First-principles data

## LiOsSb2O6 (R3)
PBEsol results
volume: 12.2 Å³ per atom

## GeSnC2 (P3m1)
r2SCAN results
volume: 14.6 Å³ per atom